Computed values

Calculations on rhombohedral Sr3MnAsF5 (space group R-3m) with LDA+U, by the generalised Bloch theorem yield a spin-spiral wavelength λ (generalised Bloch theorem) of 15 Å. With LDA+U, by the generalised Bloch theorem, we obtain for monoclinic Cu4FeTiO6 (space group Cm) a spin-spiral wavelength λ (generalised Bloch theorem) of 9 Å.